DFT results

## H2O2/Si(100)-(2×1) with OH and H on opposite ends of each dimer and every OH on the same side of the row, coverage 0.85 per nm², reacted: split into 2 × OH (on Si), 1 O-O bond opened
r²SCAN+rVV10 results
remark: not checked against measurements; other products may be lower
reactive adsorption energy from the gas (negative if exothermic): -6.33 eV